First-principles data

Within hybrid DFT (HSE06), an N dangling bond (backed by three Ga) with added H near the interface of SiO2 on the polar faces of GaN (1.1 Å into the GaN from interface 2, the N face, (000-1), of GaN against SiO2) (remark: one site in one model; a lower structure may be missing; not checked against measurements) is found to have a binding energy (positive if bound) relative to interstitial H 4.8 Å into the GaN (Fermi level at the VBM of GaN) of 2.04 eV, a binding energy (positive if bound) relative to interstitial H 4.8 Å into the GaN (Fermi level at mid-gap of GaN) of 3.65 eV and a binding energy (positive if bound) relative to interstitial H 4.8 Å into the GaN (Fermi level at the CBM of GaN) of 2.90 eV.